Computed values

At the rev-vdW-DF2 level, substitutional Si at a site 2.5 Å below the Cu(110) surface shows a height h of Si above the top atoms of the bare surface of -2.51 Å, an off-site displacement of Si of 0.03 Å, a shortest Si–Cu distance of 2.47 Å, an atoms-in-molecules (AIM) charge of silicon of 0.18 e and a maximal displacement magnitude among host atoms of 0.03 Å.
At the rev-vdW-DF2 level, Si occupying a single Ta vacancy 1.2 Å below the TaSi2(10-12) surface with Si termination (structural relaxation displaces silicon from the site) shows a height h of Si above the top atoms of the bare surface of 0.04 Å, an off-site displacement of Si of 2.13 Å, a Si-to-nearest-Si distance of 2.30 Å, a shortest Si–Ta distance of 2.57 Å, an atoms-in-molecules (AIM) charge of silicon of -0.12 e and a maximal displacement magnitude among host atoms of 1.08 Å.
At the rev-vdW-DF2 level, Si in place of one Ir atom 3.5 Å below the Si-terminated IrSi(011) surface (axes b < a < c) (remark: a whole plane shifted sideways, so it may depend on the slab's size) shows a height h of Si above the top atoms of the bare surface of -3.26 Å, an off-site displacement of Si of 0.27 Å, a shortest Si–Ir distance of 2.49 Å, a Si-to-nearest-Si distance of 2.52 Å, an atoms-in-molecules (AIM) charge of silicon of 0.61 e and a maximal displacement magnitude among host atoms of 0.50 Å.
According to rev-vdW-DF2, Si/Ru(10-10) (Si at 1.4 at./nm², strongest binding site) has a height h of Si above the top atoms of the bare surface of 1.31 Å, a shortest Si–Ru distance of 2.45 Å and an atoms-in-molecules (AIM) charge of silicon of 0.36 e.
According to rev-vdW-DF2, one Si atom filling a single Cu vacancy 1.0 Å beneath the Al-terminated (001) facet of CuAl2 (θ) has a height h of Si above the top atoms of the bare surface of -0.75 Å, an off-site displacement of Si of 0.22 Å, a shortest Si–Cu distance of 2.54 Å, a shortest Si–Al distance of 2.57 Å, an atoms-in-molecules (AIM) charge of silicon of -1.87 e and a maximal displacement magnitude among host atoms of 0.17 Å.
At the rev-vdW-DF2 level, a single Si-for-Al substitution 2.1 Å under the mixed Al–Ru termination of RuAl(110) shows a height h of Si above the top atoms of the bare surface of -2.16 Å, an off-site displacement of Si of 0.04 Å, a shortest Si–Ru distance of 2.50 Å, a shortest Si–Al distance of 2.99 Å, an atoms-in-molecules (AIM) charge of silicon of 0.69 e and a maximal displacement magnitude among host atoms of 0.12 Å.
According to rev-vdW-DF2, Si occupying a single Mo vacancy 4.1 Å below the Mo3Si(110) surface with Si termination has a height h of Si above the top atoms of the bare surface of -4.02 Å, an off-site displacement of Si of 0.11 Å, a shortest Si–Mo distance of 2.36 Å, a Si-to-nearest-Si distance of 2.68 Å, an atoms-in-molecules (AIM) charge of silicon of 0.06 e and a maximal displacement magnitude among host atoms of 0.11 Å.
At the rev-vdW-DF2 level, substitutional Si on the Ni site 4.4 Å below the Ni-terminated δ-Ni2Si(100) surface (lattice constants ordered b < a < c) shows a height h of Si above the top atoms of the bare surface of -4.30 Å, an off-site displacement of Si of 0.40 Å, a shortest Si–Ni distance of 2.31 Å, a Si-to-nearest-Si distance of 2.56 Å, an atoms-in-molecules (AIM) charge of silicon of 0.36 e and a maximal displacement magnitude among host atoms of 0.27 Å.
According to rev-vdW-DF2, Si in place of one Ti atom 4.6 Å below the Si/Ti-terminated C54-TiSi2(131) surface (lattice constants ordered a < b < c) has a height h of Si above the top atoms of the bare surface of -4.70 Å, an off-site displacement of Si of 0.22 Å, a Si-to-nearest-Si distance of 2.44 Å, an atoms-in-molecules (AIM) charge of silicon of -0.04 e and a maximal displacement magnitude among host atoms of 0.22 Å.
At the rev-vdW-DF2 level, Si in place of one Mo atom 1.7 Å below the Si-terminated hexagonal MoSi2(10-11) surface (structural relaxation displaces silicon from the site) shows a height h of Si above the top atoms of the bare surface of -0.10 Å, an off-site displacement of Si of 1.80 Å, a Si-to-nearest-Si distance of 2.38 Å, a shortest Si–Mo distance of 2.60 Å, an atoms-in-molecules (AIM) charge of silicon of 0.08 e and a maximal displacement magnitude among host atoms of 0.41 Å.